DFT results

Calculations on Y on Hf's site next to interstitial H in HfO2 in Pca21 (charge -1, spin 1/2, about C1 symmetry, nucleus: O with 4 Hf at 2.10 to 2.27 Å and 1 H at 2.29 Å, 2.29 Å from the atom with the most spin) with hybrid DFT (HSE06) (remark: this charge is never the stable one; the electron may be partly the host's own) yield a smallest-magnitude principal value of the ¹⁷O hyperfine tensor of -19.2 MHz, a principal component of A(¹⁷O) with the second-largest magnitude of -19.2 MHz, a largest-magnitude principal value of the ¹⁷O hyperfine tensor of -37.2 MHz and a core correction A1c to the ¹⁷O Fermi-contact hyperfine coupling of 4.38 MHz.